Calculated properties

Task: estimate the rev-vdW-DF2//r²SCAN+rVV10 result for AlHMe2 adsorbed on amorphous HfO2 with 6.7 OH per nm² (coverage 0.84 per nm², intact) (remark: not checked against measurements; one small patch, and a learned potential made the glass; counts from the monomer, though the vapour can be largely dimers).
Answer: adsorption energy (negative if bound) -1.85 eV

Q: What does r²SCAN+rVV10 give for W(NtBu)2(NMe2)2 adsorbed on amorphous SiO2 with 4.1 OH per nm² (coverage 0.34 per nm², intact) (remark: this method missed its lab check; one small patch, and a learned potential made the glass; the surface is metastable, as it has a lower form)?
A: The adsorption energy (negative if bound) is -1.30 eV.

Q: What does RPBE-D3//r²SCAN+rVV10 give for SiH2(NEt2)2 adsorbed on Si(111), with one CH3 on each top Si atom (coverage 0.65 per nm², intact) (remark: not checked against measurements)?
A: The adsorption energy (negative if bound) is -0.53 eV.

Task: estimate the HSE06-D3//r²SCAN+rVV10 result for MnCp2 adsorbed on hydroxylated α-Al2O3(0001), with 15.3 bridging OH per nm² (coverage 0.73 per nm², intact) (remark: not checked against measurements).
Answer: adsorption energy (negative if bound) -0.80 eV

Task: estimate the vdW-DF2 result for TaF$_5$/(2×2)-O/Ru(0001) with a quarter monolayer of hcp-site O (coverage 0.99 per nm², intact) (remark: not checked against measurements; counts from the monomer, though the vapour can be largely dimers).
Answer: adsorption energy (negative if bound) -1.27 eV